Simulation summary

Compound	Symmetry	Functional	Result
orthorhombic Ta3Ru5	Pbam	r2SCAN meta-GGA	Im ε_inter at ħω = 0.5 eV 62; Im ε_inter at ħω = 0.75 eV 49; Im ε_inter at ħω = 1 eV 35; Im ε_inter at ħω = 1.25 eV 24; Im ε_inter at ħω = 1.5 eV 24; Im ε_inter at ħω = 2 eV 26
trigonal Cs2PbAs2S6	P-3m1	r2SCAN+rVV10	Im ε_inter at ħω = 3 eV 2.3; Im ε_inter at ħω = 5 eV 5.2
cubic YMgCuAg	F-43m	r2SCAN meta-GGA	Im ε_inter at ħω = 3 eV 9.1; Im ε_inter at ħω = 5 eV 5.8
Cr2CoIr	I4/mmm	r2SCAN meta-GGA	Im ε_inter at ħω = 3 eV 28; Im ε_inter at ħω = 5 eV 8.3
orthorhombic Hf2TaGe6	C222	r2SCAN meta-GGA	Im ε_inter at ħω = 3 eV 22; Im ε_inter at ħω = 5 eV 15
orthorhombic Ta6W5Ir	Immm	r2SCAN meta-GGA	Im ε_inter at ħω = 0.5 eV 85; Im ε_inter at ħω = 0.75 eV 56; Im ε_inter at ħω = 1 eV 38; Im ε_inter at ħω = 1.25 eV 33; Im ε_inter at ħω = 1.5 eV 30; Im ε_inter at ħω = 2 eV 24
monoclinic Zr2B	C2/m	r2SCAN meta-GGA	Im ε_inter at ħω = 3 eV 13; Im ε_inter at ħω = 5 eV 8.5
monoclinic Y3Au3Zn8	C2/m	r2SCAN meta-GGA	Im ε_inter at ħω = 3 eV 9.7; Im ε_inter at ħω = 5 eV 8.5
orthorhombic Y4BS3	Cmmm	r2SCAN meta-GGA	Im ε_inter at ħω = 3 eV 4.3; Im ε_inter at ħω = 5 eV 5.4
cubic La6CBi2	Fm-3m	r2SCAN+rVV10	Im ε_inter at ħω = 0.5 eV 77; Im ε_inter at ħω = 0.75 eV 38; Im ε_inter at ħω = 1 eV 21; Im ε_inter at ħω = 1.25 eV 15; Im ε_inter at ħω = 1.5 eV 12; Im ε_inter at ħω = 2 eV 10
Ba2CuAl	R3m	r2SCAN+rVV10	Im ε_inter at ħω = 0.5 eV 38; Im ε_inter at ħω = 0.75 eV 41; Im ε_inter at ħω = 1 eV 36; Im ε_inter at ħω = 1.25 eV 28; Im ε_inter at ħω = 1.5 eV 18; Im ε_inter at ħω = 2 eV 7.4
trigonal Mg3Zn8Sn	P3m1	r2SCAN meta-GGA	Im ε_inter at ħω = 0.5 eV 242; Im ε_inter at ħω = 0.75 eV 143; Im ε_inter at ħω = 1 eV 95; Im ε_inter at ħω = 1.25 eV 72; Im ε_inter at ħω = 1.5 eV 51; Im ε_inter at ħω = 2 eV 30